Calculated properties

Crystal	Symmetry	Case	Method	Remark	Result
Ta4SiSe8	F-43m	Sb_Si defect, 1 in 4	HISS	-	density of states within about 0.4 eV of the Fermi energy 0.429 states/eV per atom
L12 CrPt3	Pm-3m	Au substituting for Cr, 25% Au	LDA	-	density of states within about 0.4 eV of the Fermi energy 1.157 states/eV per atom; spin polarization around the Fermi energy 46.06 %; total spin moment per cell 7.273 μ_B; maximum atom-resolved spin moment 2.845 μ_B
TiPd3Zn2	P4/mmm	neutral Va_Pd defect (next to 4 Pd and 8 Zn), 24-atom cell	PBEsol	-	density of states within about 0.4 eV of the Fermi energy 0.558 states/eV per atom; spin polarization around the Fermi energy 1.32 %; total spin moment per cell 1.581 μ_B; maximum atom-resolved spin moment 0.336 μ_B
Y3IrAl3SnGe	P3	neutral Va_Al defect, 27-atom cell	PBEsol	-	density of states within about 0.4 eV of the Fermi energy 0.358 states/eV per atom
Mn4RuCo3	Pmmm	Cu_Co defect (site 1 of 2), 1 in 12	r2SCAN	-	density of states within about 0.4 eV of the Fermi energy 0.748 states/eV per atom; spin polarization around the Fermi energy 59.03 %; total spin moment per cell 63.14 μ_B; maximum atom-resolved spin moment 3.309 μ_B
TaNb14Rh	P4/mmm	neutral Ta_Nb defect (site 4 of 5), 32-atom cell	HSE12s	-	density of states within about 0.4 eV of the Fermi energy 1.002 states/eV per atom
ScHf2Ga9	P4/mmm	neutral Sc_i defect, 48-atom cell	r2SCAN	-	density of states within about 0.4 eV of the Fermi energy 0.340 states/eV per atom
MgCo2Sn	P4/mmm	-	SCAN	-	density of states within about 0.4 eV of the Fermi energy 0.534 states/eV per atom
Ni5Sb2	P-1	Au_Ni defect (site 3 of 4), 1 in 20	HISS	doubtful: the cells may differ in a second way, such as a distortion that only some of them made, so their differences needn't come from the stated change	density of states within about 0.4 eV of the Fermi energy 0.419 states/eV per atom
RuCo2CuAl4	R-3m	neutral Va_Al defect (next to 4 Co, 3 Cu and 1 Ru), 32-atom cell	optB86b-vdW	-	density of states within about 0.4 eV of the Fermi energy 0.529 states/eV per atom
β-W-type Nb3In	-	Cu_Nb defect, 1 in 24	HSE06	-	density of states within about 0.4 eV of the Fermi energy 0.772 states/eV per atom
Pd5Sn7	I4mm	As_Sn defect (site 2 of 3), 1 in 21	HSE06	-	density of states within about 0.4 eV of the Fermi energy 0.316 states/eV per atom
Co2ZrSi2	I4/mmm	In_Co defect, 10% In	PBEsol	-	density of states within about 0.4 eV of the Fermi energy 0.613 states/eV per atom
MgTaPd6	P4/mmm	neutral Va_Ta defect, 32-atom cell	r2SCAN	-	density of states within about 0.4 eV of the Fermi energy 0.738 states/eV per atom
ZrTi3S4Se4	Cm	-	rVV10	-	density of states within about 0.4 eV of the Fermi energy 0.339 states/eV per atom; highest zone-center phonon frequency of the computed cell 333.5 cm⁻¹
TiNb2Ru4Al	R-3m	-	r2SCAN	-	density of states within about 0.4 eV of the Fermi energy 0.516 states/eV per atom
MgV2O4	I41/amd	Sb substituting for V, 1 in 8	v2-sregTM	-	density of states within about 0.4 eV of the Fermi energy 0.300 states/eV per atom; spin polarization around the Fermi energy 19.65 %; total spin moment per cell 3.041 μ_B; maximum atom-resolved spin moment 2.046 μ_B
La2Co3RuGe4	P-4m2	neutral Va_Co defect (site 2 of 3), 30-atom cell	r2SCAN	-	density of states within about 0.4 eV of the Fermi energy 0.582 states/eV per atom; spin polarization around the Fermi energy 6.97 %; maximum atom-resolved spin moment 0.935 μ_B
NbPd2Al	P4/mmm	Hg_Al defect, 1 in 8	PBEsol	doubtful: the average over energy may be far from the value at the Fermi level itself, and can even change the other way	density of states within about 0.4 eV of the Fermi energy 0.609 states/eV per atom
VZrCN	R-3m	neutral Zr_V defect, 32-atom cell	r2SCAN+SOC	-	density of states within about 0.4 eV of the Fermi energy 0.390 states/eV per atom
Pt9ZnIn2	P4/mmm	-	HSE06	-	density of states within about 0.4 eV of the Fermi energy 0.556 states/eV per atom
Cu4Sn3Bi	Pmm2	Sb substituting for Sn (site 3 of 3), 8.33% Sb	BEEF-vdW	-	density of states within about 0.4 eV of the Fermi energy 0.382 states/eV per atom
Ba3MgO	Pm-3m	Sn_Mg defect, 1 in 8	LDA	-	density of states within about 0.4 eV of the Fermi energy 0.838 states/eV per atom
MgYCu	C2/m	Sn_Mg defect, 1 in 12	HSE06	-	density of states within about 0.4 eV of the Fermi energy 0.571 states/eV per atom